Calculated properties

With PET-OMat-S (machine-learned potential), we obtain for InBAsSb (R3m) (remark: doubtful: it includes the strain energy of another functional's geometry) a formation energy per atom of 0.2 eV/atom.